vdW-DF-C09 predicts that a neutral Te antisite on the Se site (next to 3 Mo) in a sheet of WMo2Se3Te3 (27-atom cell) (remark: doubtful) has an EA of 3.68 eV.

PBEsol predicts that a Pb2CdSnTe4(11-20) slab (space group R3m, no. 160) (6.7 Å film) has an EA of 4.35 eV.

r2SCAN+D3(BJ) predicts that a nanosheet of ordered W0.75Mo0.25S1.75Se0.25 (space group Pm, no. 6) (2 layers) (remark: doubtful) has an EA of 3.94 eV.

sX-LDA gives an ordered Ga0.75Al0.25P0.75Sb0.25(11-20) slab (space group R3m, no. 160) (6.0 Å film) an EA of 5.01 eV.

AM05 predicts that a Cs5AuBr4(001) slab (space group I4/mmm, no. 139) (18.0 Å film) has an EA of 1.48 eV.

r2SCAN gives an Al3As2Sb(10-10) slab (space group P63mc, no. 186) (7.1 Å film) an EA of 3.77 eV.

HSE12 gives an ordered Ga0.5Al0.5Bi(110) slab (space group I-42d, no. 122) (6.7 Å film) an EA of 4.16 eV.

LDA gives an ordered Ga0.5Al0.5Sb(110) slab (space group I-42d, no. 122) (13.0 Å film) an EA of 4.17 eV.